(101) surface of α-cristobalite SiO<sub>2</sub> with 4.9 Q³ silanols per nm², reaction O-Zr(C5H5)(NMe2)2* + NH3 → O-Zr(NH2)(NMe2)2* + CpH (co-reactant's ligand exchange; following O-H* + ZrCp(NMe2)3 → O-Zr(C5H5)(NMe2)2* + HNMe2; the grafted Zr is bonded to one O of the surface), simulation box cross-sectional area: 1.63 nm2 by HSE06-D3(BJ)//r2SCAN+rVV10 with a ωB97M-V cluster correction (remark: r2SCAN+rVV10 missed its lab check on barriers; a barrierless path may exist; a higher saddle may lie on the way) → activation barrier (from the adsorbed state) 1.84 eV, transition-state energy (relative to the separated reactants) 1.18 eV, reverse barrier (from the adsorbed products) 0.66 eV, overall barrier (largest rise from any state to a later one, desorption included) 1.84 eV